First-principles data

| Compound | Symmetry | Theory | Remark | Result |
|---|---|---|---|---|
| monoclinic Na2Mg2O3 | P21/c | DFT (r2SCAN) | - | computed direct band gap 3.32 eV |
| monoclinic CaNp2Cl8 | C2/m | r2SCAN+rVV10 | - | absolute local spin moment on Np including SOC 3.56 μ_B |
| hexagonal LiNb2B6 | P6/mmm | DFT (r2SCAN) | - | plasma frequency 4.73 eV; root-mean-square Fermi velocity 5.96 ×10⁵ m/s; ρλ 14.1 ×10⁻¹⁶ Ω m²; lowest Drude plasma frequency 3.99 eV; largest principal value of ω_p 5.06 eV; resistivity × MFP along the best axis 12.8 ×10⁻¹⁶ Ω m² |
| monoclinic La4PdO7 | C2/m | DFT (r2SCAN) | - | avg. Bader vol. (La) 18.3 Å³; avg. Bader vol. (Pd) 17.2 Å³; avg. Bader vol. (O) 13.6 Å³ |
| trigonal Tl3MgCd2F9 | P-3m1 | DFT (r2SCAN) | - | E_form -2.54 eV atom⁻¹ |
| MgMn4O8 | Pc | r2SCAN+U | - | elastic constant C44 76.4 GPa; elastic constant C55 77.5 GPa; elastic constant C66 40.0 GPa; elastic constant C15 -5.8 GPa; elastic constant C25 -0.6 GPa; elastic constant C35 -0.9 GPa |
| tetragonal Sr5MgAg2 | I4/mcm | DFT (r2SCAN) | - | E_form -0.17 eV atom⁻¹ |
| rhombohedral LaRhAs2 | R-3m | DFT (r2SCAN) | - | nearest-neighbour bond length d(Rh–As) 2.57 Å; nearest-neighbour bond length d(La–As) 2.99 Å |
| rhombohedral Cs4SrMg3F12 | R-3m | r2SCAN shifted to the HSE06 gap | - | real part of the refractive index at 589 nm with the electric field perpendicular to c 1.49; index of refraction for c-polarized light (589 nm) 1.48 |
| tetragonal Sr2Rh4InSn3 | P-4m2 | DFT (r2SCAN) | metallic, and in good metals electrons carry most of the heat | Pugh ratio (K/G) 3.33; longitudinal sound velocity v_L 4.17 km s⁻¹; shear sound velocity 1.93 km s⁻¹; mean sound velocity v_m 2.17 km s⁻¹; θ_D 230 K; κ_L,min 0.57 W/(m K) |
| monoclinic ZnAl5 | Cm | DFT (r2SCAN) | - | E_form 0.06 eV atom⁻¹ |
| orthorhombic Sr3Pd2Zn3 | Cmcm | DFT (r2SCAN) | - | E_form -0.48 eV atom⁻¹ |
| 8H hexagonal perovskite Ba2CrTaO6 | - | r2SCAN+U | - | elastic constant C11 279 GPa; elastic constant C12 85.5 GPa; elastic constant C13 87.5 GPa; elastic constant C33 294 GPa; elastic constant C44 89.2 GPa |
| rhombohedral Ba3La3ScTe8 | R-3m | r2SCAN+rVV10 | - | absorption cross section per unit volume of a small sphere in water from 400 to 700 nm 5.4 μm²/μm³; absorption cross section per unit volume of a small sphere in water from 700 to 1350 nm 5.0 μm²/μm³ |
| orthorhombic CaZr(PO4)2 | Pnma | r2SCAN shifted to the HSE06 gap | - | a-axis refractive index at 589 nm 1.75; refractive index n_b at 589 nm 1.70; index of refraction for c-polarized light (589 nm) 1.73 |
| hexagonal SrPt3Bi3 | P63/m | r2SCAN+rVV10 | - | (ρλ)_max (worst transport axis) 35.3 ×10⁻¹⁶ Ω m² |